When Ba2PdAu (space group Fm-3m) is calculated with r2SCAN meta-GGA, the colour CIELAB (L*) is 75, the colour CIELAB (a*) is 0.00, the colour CIELAB (b*) is -4 and the colour CIELAB (C*) is 4.